Simulation summary

orthorhombic La2RuSn4 [Amm2, orthorhombic] by r²SCAN (remark: metallic, and in good metals electrons carry most of the heat) -> B/G 2.39, longitudinal wave speed cL 3.78 km/s, transverse wave speed cT 1.96 km/s, mean sound speed 2.19 km/s, Debye temperature TD 218 K, amorphous limit of the lattice thermal conductivity 0.48 W m-1 K-1
C4H7CuNO5 [P21/c] by r²SCAN+rVV10 -> B/G 2.18, longitudinal wave speed cL 4.22 km/s, transverse wave speed cT 2.25 km/s, mean sound speed 2.51 km/s, Debye temperature TD 360 K, amorphous limit of the lattice thermal conductivity 1.1 W m-1 K-1
hexagonal Sc4GeSiC2 [P-6m2, hexagonal] by r²SCAN (remark: metallic, and in good metals electrons carry most of the heat) -> B/G 1.40, longitudinal wave speed cL 7.50 km/s, transverse wave speed cT 4.54 km/s, mean sound speed 5.02 km/s, Debye temperature TD 587 K, amorphous limit of the lattice thermal conductivity 1.4 W m-1 K-1
monoclinic Ta2WSeS5 [Cm, monoclinic] by r²SCAN+rVV10 (remark: metallic, and in good metals electrons carry most of the heat) -> B/G 1.55, longitudinal wave speed cL 3.71 km/s, transverse wave speed cT 2.19 km/s, mean sound speed 2.42 km/s, Debye temperature TD 268 K, amorphous limit of the lattice thermal conductivity 0.62 W m-1 K-1
hexagonal BaAuSn [P-6m2, hexagonal] by r²SCAN (remark: metallic, and in good metals electrons carry most of the heat) -> B/G 2.40, longitudinal wave speed cL 2.84 km/s, transverse wave speed cT 1.47 km/s, mean sound speed 1.65 km/s, Debye temperature TD 155 K, amorphous limit of the lattice thermal conductivity 0.32 W m-1 K-1
triclinic C9H8N2O6 [P-1, triclinic] by r²SCAN+rVV10 -> B/G 2.06, longitudinal wave speed cL 4.03 km/s, transverse wave speed cT 2.19 km/s, mean sound speed 2.44 km/s, Debye temperature TD 345 K, amorphous limit of the lattice thermal conductivity 1.1 W m-1 K-1
monoclinic VAs3O9 [Cc, monoclinic] by r²SCAN+U -> B/G 1.47, longitudinal wave speed cL 4.95 km/s, transverse wave speed cT 2.95 km/s, mean sound speed 3.27 km/s, Debye temperature TD 407 K, amorphous limit of the lattice thermal conductivity 1.1 W m-1 K-1
monoclinic NiGeS3 [C2/m, monoclinic] by r²SCAN+rVV10 -> B/G 1.80, longitudinal wave speed cL 3.71 km/s, transverse wave speed cT 2.10 km/s, mean sound speed 2.33 km/s, Debye temperature TD 255 K, amorphous limit of the lattice thermal conductivity 0.59 W m-1 K-1
monoclinic Sr5Rh2Zn5 [C2/m, monoclinic] by r²SCAN (remark: metallic, and in good metals electrons carry most of the heat) -> B/G 1.94, longitudinal wave speed cL 3.29 km/s, transverse wave speed cT 1.82 km/s, mean sound speed 2.03 km/s, Debye temperature TD 201 K, amorphous limit of the lattice thermal conductivity 0.43 W m-1 K-1
CaLa4Y [P4/mmm] by r²SCAN (remark: metallic, and in good metals electrons carry most of the heat) -> B/G 1.59, longitudinal wave speed cL 2.97 km/s, transverse wave speed cT 1.74 km/s, mean sound speed 1.93 km/s, Debye temperature TD 170 K, amorphous limit of the lattice thermal conductivity 0.32 W m-1 K-1
tetragonal TaVMn2 [P4/mmm, tetragonal] by r²SCAN (remark: metallic, and in good metals electrons carry most of the heat) -> B/G 2.02, longitudinal wave speed cL 6.18 km/s, transverse wave speed cT 3.37 km/s, mean sound speed 3.76 km/s, Debye temperature TD 477 K, amorphous limit of the lattice thermal conductivity 1.3 W m-1 K-1
cubic ScMgIr4 [F-43m, cubic] by r²SCAN (remark: metallic, and in good metals electrons carry most of the heat) -> B/G 2.64, longitudinal wave speed cL 4.89 km/s, transverse wave speed cT 2.45 km/s, mean sound speed 2.75 km/s, Debye temperature TD 322 K, amorphous limit of the lattice thermal conductivity 0.84 W m-1 K-1
monoclinic La4Cu2N [C2/m, monoclinic] by r²SCAN (remark: metallic, and in good metals electrons carry most of the heat) -> B/G 2.78, longitudinal wave speed cL 3.43 km/s, transverse wave speed cT 1.69 km/s, mean sound speed 1.90 km/s, Debye temperature TD 193 K, amorphous limit of the lattice thermal conductivity 0.44 W m-1 K-1
tetragonal Sc4SnTe3 [I4/mmm, tetragonal] by r²SCAN+rVV10 (remark: metallic, and in good metals electrons carry most of the heat) -> B/G 1.71, longitudinal wave speed cL 4.66 km/s, transverse wave speed cT 2.67 km/s, mean sound speed 2.96 km/s, Debye temperature TD 301 K, amorphous limit of the lattice thermal conductivity 0.65 W m-1 K-1
rhombohedral Ni2ScAsO6 [R3, rhombohedral] by r²SCAN+U -> B/G 1.98, longitudinal wave speed cL 7.88 km/s, transverse wave speed cT 4.33 km/s, mean sound speed 4.82 km/s, Debye temperature TD 664 K, amorphous limit of the lattice thermal conductivity 2.0 W m-1 K-1
tetragonal CaRhGa [P4/nmm, tetragonal] by r²SCAN (remark: metallic, and in good metals electrons carry most of the heat) -> B/G 1.63, longitudinal wave speed cL 4.39 km/s, transverse wave speed cT 2.55 km/s, mean sound speed 2.83 km/s, Debye temperature TD 305 K, amorphous limit of the lattice thermal conductivity 0.69 W m-1 K-1
cubic Zr3NiAl2C [Fd-3m, cubic] by r²SCAN (remark: metallic, and in good metals electrons carry most of the heat) -> B/G 1.45, longitudinal wave speed cL 7.08 km/s, transverse wave speed cT 4.24 km/s, mean sound speed 4.69 km/s, Debye temperature TD 556 K, amorphous limit of the lattice thermal conductivity 1.4 W m-1 K-1
trigonal Sr3MgGe2O8 [P-3m1, trigonal] by r²SCAN -> B/G 1.70, longitudinal wave speed cL 6.08 km/s, transverse wave speed cT 3.49 km/s, mean sound speed 3.88 km/s, Debye temperature TD 484 K, amorphous limit of the lattice thermal conductivity 1.3 W m-1 K-1
tetragonal Li7VN4 [P42/nmc, tetragonal] by r²SCAN -> B/G 1.21, longitudinal wave speed cL 8.58 km/s, transverse wave speed cT 5.38 km/s, mean sound speed 5.92 km/s, Debye temperature TD 845 K, amorphous limit of the lattice thermal conductivity 2.5 W m-1 K-1
cubic BaYMg4 [F-43m, cubic] by r²SCAN (remark: metallic, and in good metals electrons carry most of the heat) -> B/G 1.55, longitudinal wave speed cL 4.42 km/s, transverse wave speed cT 2.60 km/s, mean sound speed 2.89 km/s, Debye temperature TD 278 K, amorphous limit of the lattice thermal conductivity 0.56 W m-1 K-1
tetragonal Ba2Ag3InGa4 [P-4m2, tetragonal] by r²SCAN (remark: metallic, and in good metals electrons carry most of the heat) -> B/G 2.19, longitudinal wave speed cL 3.56 km/s, transverse wave speed cT 1.89 km/s, mean sound speed 2.12 km/s, Debye temperature TD 219 K, amorphous limit of the lattice thermal conductivity 0.49 W m-1 K-1
monoclinic C14H8Mn2N2O10 [P21/c, monoclinic] by r²SCAN+rVV10 -> B/G 1.82, longitudinal wave speed cL 4.67 km/s, transverse wave speed cT 2.63 km/s, mean sound speed 2.92 km/s, Debye temperature TD 400 K, amorphous limit of the lattice thermal conductivity 1.2 W m-1 K-1
tetragonal DyCu4Al8 [I4/mmm, tetragonal] by r²SCAN (remark: metallic, and in good metals electrons carry most of the heat) -> B/G 1.56, longitudinal wave speed cL 6.26 km/s, transverse wave speed cT 3.68 km/s, mean sound speed 4.08 km/s, Debye temperature TD 493 K, amorphous limit of the lattice thermal conductivity 1.3 W m-1 K-1
monoclinic Mg3Si2 [C2/c, monoclinic] by r²SCAN (remark: metallic, and in good metals electrons carry most of the heat) -> B/G 3.50, longitudinal wave speed cL 5.74 km/s, transverse wave speed cT 2.61 km/s, mean sound speed 2.94 km/s, Debye temperature TD 328 K, amorphous limit of the lattice thermal conductivity 0.85 W m-1 K-1